Calculations on the Bi<sub>Sn</sub> defect in rutile tin dioxide (No. 136) (charge -1, atom: Bi with 6 O at 2.22 to 2.27 Å, part of the defect) with HSE06 ΔSCF on r2SCAN geometries (remark: such values missed their lab check, which had only other elements; the frozen core may make Bi's shifts too large) yield a Bi 4f binding energy minus that of bismuth substituting for tin in charge state +1 of -2.45 eV.
Calculations on Bi on Si's site next to interstitial N in diamond cubic Si (Fd-3m) (charge 0, atom: Bi with 4 Si at 2.62 to 2.83 Å, part of the defect) with HSE06 ΔSCF on r2SCAN geometries (remark: such values missed their lab check, which had only other elements; one k-point can split like atoms by about 0.3 eV; the frozen core may make Bi's shifts too large) yield a Bi 4f binding energy minus that of bismuth substituting for silicon in charge state +1 of -0.89 eV.